We ran PBEsol on SrPd2Zn in R-3m and found that its product of resistivity and electron mean free path, averaged over directions is 16.73 10⁻¹⁶ Ω m², its ρλ figure of merit for basal-plane transport is 14.03 10⁻¹⁶ Ω m², its (ρλ)_c is 27.16 10⁻¹⁶ Ω m², its Poisson's ratio (Voigt–Reuss–Hill average) is 0.291, its speed of sound (longitudinal, polycrystalline) is 3.654 km s⁻¹ and its speed of sound (shear waves, polycrystal) is 1.983 km s⁻¹.
We ran PBEsol on Ta$_{2}$WIr in Fm$\bar{3}$m and found that its product of resistivity and electron mean free path, averaged over directions is 9.161 10⁻¹⁶ Ω m², its Poisson's ratio (Voigt–Reuss–Hill average) is 0.318, its speed of sound (longitudinal, polycrystalline) is 4.784 km s⁻¹, its speed of sound (shear waves, polycrystal) is 2.470 km s⁻¹ and its elastic Debye temperature θ$_{D}$ is 325.8 K.
We ran PBEsol on Sc$_{2}$PdAg in P4/mmm and found that its product of resistivity and electron mean free path, averaged over directions is 7.947 10⁻¹⁶ Ω m², its ρλ figure of merit for basal-plane transport is 7.751 10⁻¹⁶ Ω m², its (ρλ)_c is 8.370 10⁻¹⁶ Ω m², its Poisson's ratio (Voigt–Reuss–Hill average) is 0.362, its speed of sound (longitudinal, polycrystalline) is 4.646 km s⁻¹ and its speed of sound (shear waves, polycrystal) is 2.162 km s⁻¹.
When YAuP in P$\bar{6}$m2 is calculated with PBEsol, the product of resistivity and electron mean free path, averaged over directions is 13.99 10⁻¹⁶ Ω m², the ρλ figure of merit for basal-plane transport is 15.43 10⁻¹⁶ Ω m², the (ρλ)_c is 11.79 10⁻¹⁶ Ω m², the Poisson's ratio (Voigt–Reuss–Hill average) is 0.307, the speed of sound (longitudinal, polycrystalline) is 4.501 km s⁻¹ and the speed of sound (shear waves, polycrystal) is 2.374 km s⁻¹.